Calculated properties

RuGa (B2) with Ga richness of 0.8
functional: our DFT code (PBE, five facets)
mean surface energy: 1.26 J/m²
share of {100} facets: 59.8 %
spread of the work function: 559 meV
mean surface stress: -0.00620 N/m

OsAl (B2) at Al richness 0.8
functional: VASP (PBEsol)
mean surface energy: 1.91 J/m²
share of {100} facets: 75.8 %
spread of the work function: 22 meV
mean surface stress: -1.53 N/m

ScIr (B2) with Ir richness of 0.67
functional: PBE
mean surface energy: 1.65 J/m²
mean work function: 2.96 eV

L1_2-ordered Pd3Ti with Ti richness of 0.5
functional: our DFT code (PBE, five facets)
mean surface energy: 1.55 J/m²
mean surface stress: 1.06 N/m

L1_2-ordered Ir3Ta with Ta richness of 0.59
functional: our DFT code (PBE, five facets)
mean surface energy: 2.88 J/m²
share of {100} facets: 12.8 %
share of the leading facets: 56.1 %
spread of the work function: 471 meV

TiC (B1) with C richness of 1
functional: our DFT code (PBE, five facets)
mean surface energy: 1.64 J/m²
mean surface stress: 3.69 N/m

TiRe (B2) at Re richness 1
functional: our DFT code (PBE, five facets)
mean surface energy: 2.05 J/m²
share of the leading facets: 76.9 %
mean surface stress: 0.598 N/m

L1_2-ordered Rh3V with V richness of 0.8
functional: VASP (PBEsol)
mean surface energy: 2.73 J/m²
spread of the work function: 353 meV
mean surface stress: 0.180 N/m